According to EAM (force field), PtAu [P4/mmm] has a ΔE$_{mix}$ vs. Fm-3m Pt and Fm-3m Au of 47.12 meV/atom.